Simulation summary

1. P21/c monoclinic phase of Hf0.5Zr0.5O2 with La dopants on 6.25% of cation sites and Ta co-dopants on 6.25%, polar-phase (001) in-plane lattice, ε_∥ = +2%, this phase in its lowest-energy epitaxial orientation, single quasirandom Hf14Zr14La2Ta2O64 supercell: r²SCAN+rVV10 average effective coordination number of La 6.6, average length of bonds to La 2.355 angstrom, average effective coordination number of Hf 6.5, average length of bonds to Hf 2.124 angstrom, average effective coordination number of Zr 6.6, average length of bonds to Zr 2.141 angstrom
2. perovskite BaTiO3 with 4 Ba replaced by La and 4 Ti by Al in a supercell of 8 formula units, one special quasirandom structure, stress-free, monoclinic Cc: r²SCAN+rVV10 (remark: not checked against measurements) effective CN of La atoms 11.7, largest lanthanum shift from the ideal position 0.11 angstrom, mean Ti–X distance (X = bonded atom) 1.952 angstrom, smallest nearest-neighbor distance around Ti 1.934 angstrom, effective CN of Ti atoms 6, largest titanium shift from the ideal position 0.02 angstrom
3. polar o-ZrO2 with 6.25% of the cations replaced by La and 1.56% of the O sites left vacant as compensation, polar-phase (111) in-plane lattice, ε_∥ = +1%, this phase in its lowest-energy epitaxial orientation, single quasirandom Zr30La2O63 supercell: r²SCAN+rVV10 average effective coordination number of La 6.6, average length of bonds to La 2.404 angstrom, average effective coordination number of Zr 6.5, average length of bonds to Zr 2.149 angstrom, average effective coordination number of O 3.3, average length of bonds to O 2.154 angstrom